According to r2SCAN, Fe<sub>5</sub>Pt<sub>6</sub>Ta in Cmmm has a volume of 14.2 Å³/atom.
At the r2SCAN+U level, AlTaW2O8 in P2/c shows a volume of 10.9 Å³/atom.
According to r2SCAN+rVV10, AsCsPb in R3m has a volume of 37.0 Å³/atom.
At the r2SCAN level, Fe<sub>2</sub>InZr<sub>6</sub> in Immm shows a volume of 20.8 Å³/atom.